Task: estimate the DFT-HSE06 result for the (10-10) surface of MgRh3In2 (P-3m1) (7.7 Å film) (remark: doubtful).
Answer: work function 4.3 eV